Computed values

An ordered monolayer of the thiol C11H25NS (R-SH → RS* + ½ H2, R = 11-aminoundecyl) on clean Al(111) (4.15 molecules per nm², 2 per cell) was studied in rev-vdW-DF2 (remark: this kind of calculation missed its lab check; such changes were mostly too negative; a thicker slab binds a little more weakly), where its overlayer-induced change in work function ΔW equals -1.45 eV. Within r²SCAN, Cl-on-Si substitution at the tetragonal-MoSi2(110)/wurtzite-AlN(000-1) coincidence interface, N-terminated on the AlN side (one solute atom per 0.71 nm², matched at 4:9 surface cells, rotated by 0.1°, AlN strained by -2.8% and -3.1%) (remark: this method missed its lab check; an idealized interface, with no sites tried inside the AlN; the conductor would break within itself first; the fracture surfaces are metastable; includes a transfer of charge that parted faces wouldn't have) is found to have a free-surface minus interface segregation energy per solute atom (Rice-Wang, negative = embrittling), with the solute on the AlN fracture surface of -1.32 eV and a solute effect on work of separation, ΔW_sep per unit area, solute on the AlN cleavage surface of -0.30 J m⁻². gaseous AlCl(SH) (name: chloro(sulfanyl)aluminium) was studied in binary-encounter-Bethe (BEB) theory on G0W0 levels//ωB97X-D3(BJ) (remark: not checked against measurements), where its electron energy at which the ionization cross section peaks equals 59 eV. Within PBEsol on HSE06 geometries, an O vacancy with added S (charge +6; 2.8 Å into the amorphous InGaZnO4 from the interface; nearest its centre are S at 0.0 Å, O at 1.5 Å and O at 1.5 Å) in a stack of amorphous SiO2 on an amorphous InGaZnO4 substrate (remark: atoms' shifts narrowly missed their lab check; one small model of the interface; includes a wider rearrangement of the stack; an unsure alignment; atoms move off their sites; the passivant doesn't stay bonded at the defect) is found to have an initial-state O 1s XPS shift produced by the defect at a single atomic site 3.3 Å from its center of 0.51 eV, an initial-state In 3d XPS shift produced by the defect at a single atomic site 3.4 Å from its center of 0.92 eV, an initial-state In 3d XPS shift produced by the defect at a single atomic site 3.5 Å from its center of 1.06 eV, an initial-state Zn 2p XPS shift produced by the defect at a single atomic site 3.5 Å from its center of 0.98 eV, an initial-state O 1s XPS shift produced by the defect at a single atomic site 3.7 Å from its center of 0.92 eV and an initial-state O 1s XPS shift produced by the defect at a single atomic site 3.8 Å from its center of 1.67 eV. Within r²SCAN, the hydrogen-aluminum pair (H_{i}–Al_{Si}) in beta-N4Si3 (space group P63/m) (net spin 0 μB at charge 0 and 1 μB at charge -1, in a metastable form at charge 0) (remark: one charge is never the lowest (negative U)) is found to have a mass-weighted structural difference ΔQ = (Σ mi ΔR_i²)^½ between charge states 0 and -1 of 1.90 amu^½ Å and a largest atom displacement on changing charge state, 0/-1 of 1.09 Å. The ligand transfer F* + B(CH3)3 → CH3* + BF(CH3)2, which hands CH3 to the added Al atom (originally bonded to 5 F) on α-AlF3(01-12) plus one AlF3 unit (1.92 nm² cell) was studied in ωB97M-V//r2SCAN+rVV10 (remark: not checked against measurements), where its binding energy of the reactant on the surface before reaction (negative if bound) equals -0.70 eV, its reaction energy before product desorption, relative to the separated reactants equals -0.10 eV and its reaction energy from the separated reactants to the separated products, in the surface's lowest form found equals 0.17 eV. Within binary-encounter-Bethe (BEB) theory on G0W0 levels//ωB97X-D3(BJ), gaseous ZrCl2(OH) (name: dichloro(hydroxo)zirconium) (remark: not checked against measurements) is found to have a 50 eV total electron ionisation (EI) cross-section of 13.1 Å², a 70 eV total electron ionisation (EI) cross-section of 13.7 Å², a 100 eV total electron ionisation (EI) cross-section of 13.2 Å², a 200 eV total electron ionisation (EI) cross-section of 10.4 Å², a 500 eV total electron ionisation (EI) cross-section of 6.05 Å² and a 1000 eV total electron ionisation (EI) cross-section of 3.65 Å². the bond-breaking step that turns adsorbed CHC into adsorbed C2 plus hydrogen adatom on Al/Ru-terminated RuAl(110) was studied in optB88-vdW//rev-vdW-DF2 (remark: the same calculation in rev-vdW-DF2 missed its lab check), where its activation energy from the adsorbed reactant equals 1.24 eV. Within r²SCAN, an In atom (bonded to 5 O at 2.03 to 2.42 Å) in amorphous-phase In2O3 (defect-free, quenched sample 6) (remark: such values missed their lab check, which had only other elements; a learned potential made the glass) is found to have a ¹¹⁵In nuclear quadrupole coupling constant (C_Q) of 135 MHz and an asymmetry parameter η of the electric field gradient tensor of 0.38. Within DD-PBE0 on HSE06 geometries, Sn on Ga's site next to interstitial H in wurtzite GaN (space group P63mc) (charge +1, spin 1/2, about Cs symmetry, nucleus: Ga with 4 N at 1.93 to 1.95 Å, 3.27 Å from the atom with the most spin, mean of 2 alike) (remark: this charge is never the stable one) is found to have a ⁶⁹Ga quadrupole coupling constant of 8.66 MHz and a Voronoi spin population of the atom of 0.007 electrons. The oxygen-oxygen pair (O_{i}–O_{i}) in ordered Hf0.5Zr0.5O2 (space group Pc) (polar orthorhombic phase, Hf and Zr in alternate (001) planes, charge +2, at a 3-fold site of O, C1 symmetry, local vibrational mode: the 2nd highest of 3, mainly a stretch of O-O) was studied in r²SCAN (remark: its lab check passed, but had no case like this; the structure may be metastable in r2SCAN), where its harmonic wave-number shift on replacing ¹⁶O by ¹⁸O at a nearby O and at the O with the shortest nearest-neighbour distance of the defect's 3 equals -25.6 cm^-1 and its change in harmonic vibrational wavenumber when one ¹⁶O located 1.46 Å from the defect's oxygen is replaced by ¹⁸O equals -24.6 cm^-1. the elementary step Hf(N(CH3)2)3(C5H5)* → Hf(N(CH3)2)3* + C5H5* over HfN(100) with mixed Hf/N termination was studied in harmonic transition-state theory on r2SCAN+rVV10//rev-vdW-DF2 (remark: the same calculation in rev-vdW-DF2 missed its lab check on barriers; a much lower path may exist; only an estimate, as no saddle converged), where its log10 k_fwd (s⁻¹) at 200 °C equals 1.2, its log10 k_fwd (s⁻¹) at 300 °C equals 3.5, its log10 k_fwd (s⁻¹) at 400 °C equals 5.2, its log10 of the reverse rate constant in s⁻¹ at 300 °C, per site at unit coverages equals -9.1 and its log10 of the reactive sticking probability at 300 °C equals 0.0. Within LAK on r2SCAN geometries, a Zn atom (bonded to 4 O; 2.58 Å from the defect) at interstitial H (charge -1; as a hydroxyl; nearest metals Ga at 2.3 Å, Zn at 2.4 Å, Zn at 2.6 Å, Zn at 2.7 Å and Zn at 2.9 Å) in amorphous ternary oxide containing gallium and zinc in a mole ratio of 1 to 1 (remark: such values missed their lab check; a learned potential made the glass; metals trap two of the electrons) is found to have a ⁶⁷Zn quadrupolar coupling constant C_Q of -17.6 MHz. Within optB86b-vdW on r2SCAN geometries, solute V atoms in IrSi (space group Pnma) (rich limits set by the pure elements or spontaneous vacancies, ignoring other compounds) (remark: the same calculation in r2SCAN missed its lab check; this route is in doubt) is found to have a Q (V_Ir mechanism, equilibrium, Ir-rich, from the most stable site) of 5.13 eV and an activation energy for Ir-vacancy-mediated diffusion at equilibrium under Si-rich conditions, referenced to the most stable site of 3.12 eV. Within PBEsol, brittle cleavage parallel to the (001) crystallographic plane of FePd (space group P4/mmm) (L10 structure, cut between atomic planes 1.86 Å apart, with Fe outermost on one side and Pd on the other) (remark: not checked against measurements) is found to have a relaxed work of separation W_sep in the 1×1 surface cell (both surfaces combined) of 4.61 J m⁻², a rigid W_sep (both faces together, unrelaxed) of 4.67 J m⁻², a theoretical cohesive strength for rigid-block separation of 30.6 GPa, a displacement jump at peak traction of 0.6 Å and a rigid W_sep per broken bond of 0.52 eV. the protonolysis reaction Sn(OH)Cl3(g) + H2O(g) → Sn(OH)2Cl2(g) + HCl(g) was studied in ωB97M-V//ωB97X-D3(BJ), where its Eckart κ(T) for the highest transition state at T = 100 °C equals 1, its Eckart κ(T) for the highest transition state at T = 200 °C equals 1, its Eckart κ(T) for the highest transition state at T = 300 °C equals 1 and its Eckart κ(T) for the highest transition state at T = 400 °C equals 1. Within optB88-vdW//rev-vdW-DF2, CH3CH(CH3)OH* → CH3CH(CH2)OH* + H* on Mo(110) precovered with 5.3 Br/nm² (1.12 nm² cell) (remark: the same calculation in rev-vdW-DF2 missed its lab check on clean surfaces' barriers) is found to have a transition-state destabilization relative to the clean surface, both energies referenced to the gas (positive = less stable) of 0.44 eV. The vacancy-gallium pair (V_{O}–Ga_{Zr}) in m-O2Zr (charge 0, spin 1/2, on the O site with 3 Zr at a mean 2.09 Å, about C1 symmetry, nucleus: Zr with 6 O at 2.04 to 2.28 Å, 3.48 Å from the atom with the most spin) was studied in HSE06 (remark: hardly checked against measurements for such a metal; this charge is never the stable one; much of the isotropic part may be the PAW potential's error; the isotropic part is numerically unsure by about 3 MHz; the orbital term is left out, and may be large; the isotropic part lacks core polarization), where its A(⁹¹Zr) principal value (smallest in magnitude) equals -29.9 MHz, its ⁹¹Zr hyperfine interaction tensor eigenvalue of second-largest magnitude equals -37.7 MHz and its zirconium-91 principal hyperfine coupling (largest in magnitude) equals -63.6 MHz. An O atom (bonded to 3 In and 1 Ga; 2.54 Å from the defect) at interstitial H (charge -1; as H on metal; nearest metals In at 1.8 Å, In at 2.3 Å, Ga at 2.4 Å, Ga at 2.6 Å and Ga at 2.9 Å) in amorphous ternary oxide containing indium and gallium in a mole ratio of 3 to 1 was studied in LAK on r2SCAN geometries (remark: such values missed their lab check; a learned potential made the glass; it may ionize in a larger cell; usually not the lowest form at this charge), where its nuclear quadrupole coupling constant C_Q of ¹⁷O equals 3.41 MHz. crystalline Si3Ge (P-4m2) with 7.5×10²⁰ cm⁻³ of Pb impurities at 2.08% Si-site occupancy (ordered alloy, periodic array of neutral dopants, site beside 2 Si and 2 Ge, at the undoped r2SCAN lattice, site symmetry mm2, no spin-orbit coupling) was studied in r²SCAN (remark: not checked against measurements; another form is close in energy, and other methods may prefer it), where its host-band free-carrier count per dopant equals 0.00. Within ωB97M-V/SMD//B3LYP-D4, Si-O bond breaking by OH⁻(aq) in SiO2 modeled as a SiF3-OSi(OH)3 cluster (6 further explicit waters, etchant at 1 mol/L, associative path) (remark: this method missed its lab check) is found to have an electronic energy ΔE of the third reaction intermediate (adduct) measured from the separated reactants of -161.6 kJ/mol, an electronic energy of transition state 4 (2 H transfers) vs. separated reactants of -118.1 kJ/mol, an electronic energy ΔE of the fourth reaction intermediate (adduct) referenced to infinitely separated reactants of -121.0 kJ/mol, an E(TS5) − E(separated reactants), H transfer of -118.7 kJ/mol, an electronic energy of the 5th intermediate (adduct) minus the sum of the electronic energies of the isolated reactants of -133.6 kJ/mol and a relative electronic energy of the product complex (separated reactants set to zero) of -165.4 kJ/mol. Within r²SCAN, diffusion of the pair of substitutional Cl and a vacancy on Al sites along the coincidence interface of Al3Sc(111) with Si-terminated 3C-SiC(111) (matched at 4:13 surface cells, rotated by 13.9°, SiC strained by 4.1% and 4.1%) (remark: this method missed its lab check; an idealized interface; a lower path may exist) is found to have a barrier height for diffusive migration along [10-1] of 2.43 eV, a barrier height for diffusive migration along [-12-1] of 2.43 eV, an excess migration barrier over bulk for the easiest direction of 0.83 eV and a migration barrier in the easiest direction minus the bulk's, plus the segregation energy of -1.45 eV. SiHCl2* on Rh(100) was studied in rev-vdW-DF2, where its total net Bader charge summed over the adsorbate atoms equals 0.13 e, its Δφ on adsorption at 1.16 nm² per adsorbate equals -0.23 eV and its top harmonic vibrational frequency of the adsorbed species equals 2115 cm^-1. Within PBEsol, Ta72C18N10 in amorphous form (melt-quenched) (remark: a learned potential made the glass) is found to have a density (ρ) of 15.3 g/cm3.